First-principles data

When an adsorbed Al atom on the mixed Al/Cu termination of C2/m CuAl(20-1) (ideal cut, cell with β = 125°) is calculated with r2SCAN (remark: this method missed its lab check on pure metals' adatoms; another, rearranged cut of this plane is lower; this ideal face wouldn't be stable in equilibrium), the hopping barrier along [0-10] is 0.73 eV and the barrier height for migration crosswise to [0-10] is 1.36 eV.
We ran HSE06 on r²SCAN geometries on interstitial Co (Co_i) diffusion in cubic hafnium nitride [Fm-3m] (remark: not checked against measurements; a hybrid on so coarse a k-mesh is unreliable in a metal) and found that its 3D migration barrier is 0.53 eV.
We ran RPBE on r²SCAN geometries on Co migration by the vacancy mechanism in TiC [Fm-3m] (on Ti's site, paired with a vacancy of Ti) (remark: not checked against measurements; an upper bound; a lower path may be missing; activation energies built on it missed their lab check) and found that its 3D migration barrier is 5.48 eV and its highest saddle-point energy for solute jumps, relative to the most stable solute–vacancy pair is 3.88 eV.
When Si migration by the vacancy mechanism in Ti2CN [I41/amd] (an ordered alloy, on Ti's site, paired with a vacancy of Ti) is calculated with optB86b-vdW on r²SCAN geometries (remark: not checked against measurements; activation energies built on it missed their lab check), the activation energy for migration in the [100] direction is 4.06 eV, the upper bound on the barrier to 3D long-range migration, E_m is 4.09 eV and the highest saddle-point energy for solute jumps, relative to the most stable solute–vacancy pair is 1.59 eV.
We ran DD-PBE0 on diffusion of the Al interstitial or interstitialcy in bulk diamond-cubic Si (charge state +1) (remark: not checked against measurements; no finite-size charge correction; not relaxed in its magnetic state) and found that its energy barrier for migration is 1.20 eV.
When H migration by the interstitial mechanism in beta-Si3N4 [P63/m] (path: the lowest for long-range travel along one line, charge -1) is calculated with PBEsol (remark: not checked against measurements), the diffusion energy barrier is 0.70 eV, the ΔV_m (> 0 if the migration barrier rises under compression) is -4.8 Å^3, the slope of migration energy vs. tensile biaxial strain in the (001) plane is 197 meV/%, the minimum strain derivative of the migration barrier over orientations, uniaxial stress along [100] (tensile strain positive) is 14 meV/% and the upper limit over orientations of the slope of hopping barrier versus tensile strain, uniaxial loading along [100] is 96 meV/%.
We ran RPBE on r²SCAN geometries on vacancy-assisted Zn migration in cubic ruthenium aluminide [Pm-3m] (substitutional on the Ru site, paired with V_Ru) (remark: not checked against measurements; an upper bound; activation energies built on it missed their lab check) and found that its 3D migration barrier is 2.25 eV and its highest saddle-point energy for solute jumps, relative to the most stable solute–vacancy pair is 1.74 eV.
When vacancy-assisted Cu migration in hexagonal titanium aluminum nitride Ti2AlN [P63/mmc] (substitutional on the Al site, paired with V_Al) is calculated with r2SCAN (remark: not checked against measurements; activation energies built on it missed their lab check), the in-plane migration barrier, (001) plane is 0.80 eV and the highest saddle-point energy for solute jumps, relative to the most stable solute–vacancy pair is 0.72 eV.
When Ru migration by the vacancy mechanism in Ti2N [P42/mnm] (on Ti's site, paired with a vacancy of Ti) is calculated with r2SCAN (remark: not checked against measurements; activation energies built on it missed their lab check), the 3D migration barrier is 2.78 eV and the highest saddle-point energy for solute jumps, relative to the most stable solute–vacancy pair is 2.78 eV.
When the Ti–vacancy pair moving on the Hf sublattice in polar orthorhombic hafnium oxide [Pca21] (path: the lowest for long-range travel along one line, charge -4) is calculated with PBEsol (remark: not checked against measurements), the diffusion energy barrier is 2.26 eV.
When interstitial W (W_i) diffusion in monoclinic zirconia (path: the lowest for long-range travel along one line, charge +2) is calculated with PBEsol (remark: not checked against measurements), the diffusion energy barrier is 3.21 eV.
We ran RPBE on diffusion of the interstitial H along the Σ13 (510)[001] symmetric tilt grain boundary in rock-salt TiN (remark: not checked against measurements) and found that its migration barrier E_m, [001] direction is 1.01 eV.